## rhombohedral Li4CaN2 (R-3m)
DFT-HSE06 results
remark: doubtful: it includes the strain energy of another functional's geometry
formation energy: -0.2 eV/atom

## Sc2Rh3In2 (R-3m)
optB88-vdW results
remark: doubtful: it includes the strain energy of another functional's geometry
formation energy: -0.8 eV/atom

## LiAuTe2 (P3m1)
DFT-PBEsol results
formation energy: -0.2 eV/atom

## orthorhombic RbSi2N2I3 (Pmmn)
DFT-PBEsol results
formation energy: -0.3 eV/atom

## SrScSb (I4/mmm)
SG4 results
formation energy: -0.8 eV/atom

## tetragonal ordered Hf0.5Zr1.5Cu (P4mm)
BEEF-vdW results
formation energy: -0.1 eV/atom

## tetragonal Co2PtNiAl2 (P4mm)
DFT-HSE06 results
remark: doubtful: the cell isn't fully relaxed
formation energy: -0.4 eV/atom

## Cd5S2SeTe2 (C2/m)
SOGGA results
remark: doubtful: it includes the strain energy of another functional's geometry
formation energy: -0.4 eV/atom

## tetragonal RhLi2Ga (P4/mmm)
SCAN results
remark: doubtful: it includes the strain energy of another functional's geometry
formation energy: -0.5 eV/atom

## monoclinic In3Ga3Sb2As2P2 (Cm)
DFT-PBEsol results
formation energy: -0.2 eV/atom

## monoclinic NaYAs2O7 (C2)
mBEEF results
formation energy: -2.3 eV/atom

## hexagonal MgZn2S3 (P6_3mc)
DFT (LDA) results
formation energy: -1.1 eV/atom